Calculated properties

According to r²SCAN+rVV10, CdSe [P63/m, hexagonal] (T/K = 300) has a 50% quantile of the κL-weighted phonon frequency distribution of 23 cm^-1 and a 90% quantile of the κL-weighted phonon frequency distribution of 92 cm^-1. According to DFT (r2SCAN), Gd2CuO4 [Cmce, orthorhombic] (T/K = 300) has a 50% quantile of the κL-weighted phonon frequency distribution of 61 cm^-1 and a 90% quantile of the κL-weighted phonon frequency distribution of 375 cm^-1. According to r²SCAN+rVV10, CaY2Te2Se2 [P2/m] (at 300 K) has a 50% quantile of the κL-weighted phonon frequency distribution of 49 cm^-1 and a 90% quantile of the κL-weighted phonon frequency distribution of 118 cm^-1. At the DFT (r2SCAN) level, Pd(BF4)F [P4/n, tetragonal] (T/K = 300) shows a 50% quantile of the κL-weighted phonon frequency distribution of 54 cm^-1 and a 90% quantile of the κL-weighted phonon frequency distribution of 188 cm^-1. According to DFT (r2SCAN), PrHo3S6 [P21/m, monoclinic] (T/K = 600) has a 50% quantile of the κL-weighted phonon frequency distribution of 43 cm^-1 and a 90% quantile of the κL-weighted phonon frequency distribution of 103 cm^-1. According to DFT (r2SCAN), Ba2YF7 [P21/c] (at 300 K) has a 50% quantile of the κL-weighted phonon frequency distribution of 38 cm^-1 and a 90% quantile of the κL-weighted phonon frequency distribution of 113 cm^-1. At the DFT (r2SCAN) level, LaHfNbO6 [P-31c] (at 300 K) shows a 50% quantile of the κL-weighted phonon frequency distribution of 51 cm^-1 and a 90% quantile of the κL-weighted phonon frequency distribution of 181 cm^-1. At the r²SCAN+rVV10 level, SnB2O3F2 [P31m, trigonal] (T/K = 600) shows a 50% quantile of the κL-weighted phonon frequency distribution of 73 cm^-1 and a 90% quantile of the κL-weighted phonon frequency distribution of 654 cm^-1. According to DFT (r2SCAN), MoN2 [P-6m2, hexagonal] (T/K = 300) has a 50% quantile of the κL-weighted phonon frequency distribution of 139 cm^-1 and a 90% quantile of the κL-weighted phonon frequency distribution of 258 cm^-1. At the DFT (r2SCAN) level, MgSc2S4 thiospinel (T/K = 600) shows a 50% quantile of the κL-weighted phonon frequency distribution of 56 cm^-1 and a 90% quantile of the κL-weighted phonon frequency distribution of 164 cm^-1. At the r²SCAN+rVV10 level, InGaSeS2 [Cmc21, orthorhombic] (T/K = 600) shows a 50% quantile of the κL-weighted phonon frequency distribution of 36 cm^-1 and a 90% quantile of the κL-weighted phonon frequency distribution of 97 cm^-1. At the DFT (r2SCAN) level, MgCdS2 [R-3m, rhombohedral] (T/K = 300) shows a 50% quantile of the κL-weighted phonon frequency distribution of 70 cm^-1 and a 90% quantile of the κL-weighted phonon frequency distribution of 220 cm^-1. At the r²SCAN+rVV10 level, Ba2MgAsP [Cmc21, orthorhombic] (T/K = 600) shows a 50% quantile of the κL-weighted phonon frequency distribution of 37 cm^-1 and a 90% quantile of the κL-weighted phonon frequency distribution of 140 cm^-1. According to DFT (r2SCAN), YTiSbO6 [P-31c, trigonal] (T/K = 600) has a 50% quantile of the κL-weighted phonon frequency distribution of 72 cm^-1 and a 90% quantile of the κL-weighted phonon frequency distribution of 200 cm^-1. At the DFT (r2SCAN) level, Bi6SeO12 [R-3, rhombohedral] (T/K = 300) shows a 50% quantile of the κL-weighted phonon frequency distribution of 39 cm^-1 and a 90% quantile of the κL-weighted phonon frequency distribution of 179 cm^-1. At the DFT (r2SCAN) level, Mg2ZnO3 [Cc, monoclinic] (T/K = 600) shows a 50% quantile of the κL-weighted phonon frequency distribution of 83 cm^-1 and a 90% quantile of the κL-weighted phonon frequency distribution of 244 cm^-1.